| compound | system | theory | remark | result |
|---|---|---|---|---|
| clean (111) facet of Cu | reaction SiH2(NEt2)2 → C8H21N2Si* + H* (by C-H scission; SiH2(NEt2)2 = bis(diethylamino)silane) at a full inhibitor layer of aniline (bound by aniline → C6H6N* + ½ H2; 5.4 per nm²), 1.48 nm² cell | r2SCAN+rVV10 | not checked against measurements; a surface atom is drawn up, over an unknown barrier; from a constrained structure, not a true saddle | apparent barrier (transition state vs. separated reactants) 2.40 eV; reaction barrier from the adsorbed state 2.93 eV; ΔE‡ shift of the TS level by the inhibitor (inhibited − uninhibited, best site on each) 3.15 eV |
| bare C54-TiSi2(001) | H2O adsorbed on a full inhibitor layer of acetic acid (bound by AcOH → C2H3O2* + H*; 3.2 per nm²), 1.57 nm² cell | transition-state theory on rev-vdW-DF2//r2SCAN+rVV10 | r2SCAN+rVV10 missed its lab check on layers' densities and losses; includes a rearrangement of the surface; the slab has a lower form | E<sub>a</sub>(molecular desorption, 250 °C) in the Arrhenius rate law 0.65 eV; lg(k<sub>des</sub>/s⁻¹), molecular desorption, T = 150 °C 8.7; lg(k<sub>des</sub>/s⁻¹), molecular desorption, T = 250 °C 10.2; lg(k<sub>des</sub>/s⁻¹), molecular desorption, T = 350 °C 11.2; lg(k<sub>des</sub>/s⁻¹), molecular desorption, T = 450 °C 11.9 |
| methylated amorphous SiO<sub>2</sub> with 2.8 Si-CH<sub>3</sub>/nm² and 1.4 OH/nm² (model of SiOCH) | H2 adsorbed on a full inhibitor layer of (dimethylamino)dimethyl(octyl)silane (bound by SiMe2(nOct)(NMe2) + H* → SiC10H23* + C2H7N; 0.7 per nm²), 1.45 nm² cell, gas at 10 Pa | transition-state theory on optB88-vdW//r2SCAN+rVV10 | r2SCAN+rVV10 missed its lab check on layers' densities and losses; one patch of a glass that a learned potential made; the slab may have a lower form | lg θ<sub>eq</sub> for molecular adsorption at 250 °C, with no reactions considered -7.4 |
| clean (0001) facet of Ru | reaction C7H5O* + H2 → benzaldehyde + H* at a full inhibitor layer of benzaldehyde (bound by benzaldehyde → C7H5O* + ½ H2; 2.5 per nm²), 1.57 nm² cell | rev-vdW-DF2//r2SCAN+rVV10 | r2SCAN+rVV10 missed its lab check on layers' densities and losses; includes a rearrangement of the surface | reaction barrier from the adsorbed state 0.08 eV |